We ran r2SCAN+rVV10 on α-PbO2-type TiO2 with 1 Ga and 1 P both substituting for Ti per 16 formula units (lowest in energy of the arrangements tried, cell shape and volume relaxed, space group P1) (remark: not checked against measurements; the α-PbO2-type cell's phonons weren't tested) and found that its shortest lattice constant is 4.506 Å, its middle lattice constant is 4.843 Å, its longest lattice constant is 5.462 Å, its volume per formula unit is 29.80 Å³ and its largest displacement from an ideal site is 0.29 Å.